DFT results

Compound	Space group	Method	Result
SiTeS	I212121	r2SCAN+rVV10	density 3.74 g/cc; decomposition energy (negative if stable) 46 meV atom⁻¹; crystal binding energy relative to isolated atoms 3.84 eV atom⁻¹
A-site-ordered perovskite BaLaCo2O6	P4/mmm	DFT (r2SCAN)	density 7.03 g/cc; decomposition energy (negative if stable) 85 meV atom⁻¹; crystal binding energy relative to isolated atoms 5.47 eV atom⁻¹; DOS at the Fermi level 0.38 per eV per atom
GeSb2Se5	P21/c	r2SCAN+rVV10	density 5.20 g/cc; decomposition energy (negative if stable) 21 meV atom⁻¹; crystal binding energy relative to isolated atoms 3.17 eV atom⁻¹
ZnZrTe3	C2/m	r2SCAN+rVV10	density 5.86 g/cc; decomposition energy (negative if stable) 85 meV atom⁻¹; crystal binding energy relative to isolated atoms 3.80 eV atom⁻¹
Fe2TiGa	I4/mmm	DFT (r2SCAN)	density 7.16 g/cc; crystal binding energy relative to isolated atoms 4.41 eV atom⁻¹; DOS at the Fermi level 0.631 per eV per atom
LaCu2InO5	Pnma	DFT (r2SCAN)	density 6.99 g/cc; decomposition energy (negative if stable) 53 meV atom⁻¹; crystal binding energy relative to isolated atoms 4.99 eV atom⁻¹
Cu4OI2	I-42m	r2SCAN+rVV10	density 5.67 g/cc; crystal binding energy relative to isolated atoms 3.42 eV atom⁻¹
Ir2WO7	Pmmm	r2SCAN+rVV10	density 8.48 g/cc; decomposition energy (negative if stable) 333 meV atom⁻¹; crystal binding energy relative to isolated atoms 5.55 eV atom⁻¹; DOS at the Fermi level 0.29 per eV per atom
SrCuMn2O5	Cmcm	r2SCAN+U	density 4.89 g/cc; decomposition energy (negative if stable) 151 meV atom⁻¹
Zr2IrSn	P21/c	DFT (r2SCAN)	density 9.72 g/cc; decomposition energy (negative if stable) 74 meV atom⁻¹; crystal binding energy relative to isolated atoms 6.17 eV atom⁻¹; DOS at the Fermi level 0.62 per eV per atom
AcSbS3	Pna21	r2SCAN+rVV10	density 5.57 g/cc; decomposition energy (negative if stable) 15 meV atom⁻¹; crystal binding energy relative to isolated atoms 4.60 eV atom⁻¹
La5GdO8	P3m1	DFT (r2SCAN)	density 6.48 g/cc; decomposition energy (negative if stable) 28 meV atom⁻¹; crystal binding energy relative to isolated atoms 6.80 eV atom⁻¹
TiMnGe	P-62m	DFT (PBEsol)	density 7.28 g/cc; DOS at the Fermi level 0.38 per eV per atom
Cu5FeSc6O13	P-6m2	r2SCAN+U	density 4.52 g/cc; decomposition energy (negative if stable) 13 meV atom⁻¹
Mo7Si3	P2/m	DFT (r2SCAN)	density 8.56 g/cc; decomposition energy (negative if stable) 181 meV atom⁻¹; crystal binding energy relative to isolated atoms 5.52 eV atom⁻¹; DOS at the Fermi level 0.54 per eV per atom
Zr2SiN4	Cmmm	DFT (r2SCAN)	density 5.33 g/cc; decomposition energy (negative if stable) 100 meV atom⁻¹; crystal binding energy relative to isolated atoms 6.56 eV atom⁻¹; DOS at the Fermi level 0.08 per eV per atom
ZnZrN	Pmma	DFT (r2SCAN)	density 7.38 g/cc; decomposition energy (negative if stable) 45 meV atom⁻¹; crystal binding energy relative to isolated atoms 5.24 eV atom⁻¹; DOS at the Fermi level 0.27 per eV per atom
MgTi2CN2	P-3m1	DFT (PBEsol)	density 4.54 g/cc; decomposition energy (negative if stable) 55 meV atom⁻¹; DOS at the Fermi level 0.12 per eV per atom
Ni2Cr2Se5	P21/m	r2SCAN+rVV10	density 6.23 g/cc; decomposition energy (negative if stable) 33 meV atom⁻¹; crystal binding energy relative to isolated atoms 4.02 eV atom⁻¹; DOS at the Fermi level 0.35 per eV per atom
Zn2FeScO5	Pca21	r2SCAN+U	density 4.96 g/cc; decomposition energy (negative if stable) 15 meV atom⁻¹
ErCrCoSi2	P4/nmm	DFT (r2SCAN)	density 7.26 g/cc; decomposition energy (negative if stable) 10 meV atom⁻¹; DOS at the Fermi level 0.31 per eV per atom
K3OsNb2O9	P4/mmm	DFT (r2SCAN)	density 5.68 g/cc; decomposition energy (negative if stable) 13 meV atom⁻¹; crystal binding energy relative to isolated atoms 5.60 eV atom⁻¹
SrMnSiO5	Cmce	r2SCAN+U	density 4.74 g/cc
Zn3O2	Cm	DFT (r2SCAN)	density 6.06 g/cc; decomposition energy (negative if stable) 26 meV atom⁻¹; crystal binding energy relative to isolated atoms 3.30 eV atom⁻¹; DOS at the Fermi level 0.06 per eV per atom
BaSn2O5	I-4m2	DFT (r2SCAN)	density 6.80 g/cc; decomposition energy (negative if stable) 47 meV atom⁻¹; crystal binding energy relative to isolated atoms 5.04 eV atom⁻¹
Fe3CuAl2	Amm2	DFT (PBEsol)	density 6.74 g/cc; DOS at the Fermi level 0.48 per eV per atom
InAlNbTe5	P21	r2SCAN+rVV10	density 5.47 g/cc; decomposition energy (negative if stable) 22 meV atom⁻¹; crystal binding energy relative to isolated atoms 3.69 eV atom⁻¹
Mo2CoNi3Si3	Pnma	DFT (r2SCAN)	density 7.73 g/cc; crystal binding energy relative to isolated atoms 5.31 eV atom⁻¹; DOS at the Fermi level 0.521 per eV per atom
Ti2AuZnSb3	Cm	r2SCAN+rVV10	density 8.55 g/cc; decomposition energy (negative if stable) 64 meV atom⁻¹; crystal binding energy relative to isolated atoms 3.75 eV atom⁻¹; DOS at the Fermi level 0.16 per eV per atom
Ta2Ni7Se	P4/nmm	r2SCAN+rVV10	density 10.89 g/cc; decomposition energy (negative if stable) 10 meV atom⁻¹; crystal binding energy relative to isolated atoms 5.72 eV atom⁻¹; DOS at the Fermi level 0.46 per eV per atom
AlGeO3	P-31m	DFT (r2SCAN)	density 4.21 g/cc; decomposition energy (negative if stable) 19 meV atom⁻¹; crystal binding energy relative to isolated atoms 5.66 eV atom⁻¹
Ni2SnRuO6	C2	r2SCAN+U+rVV10	density 6.36 g/cc; decomposition energy (negative if stable) 164 meV atom⁻¹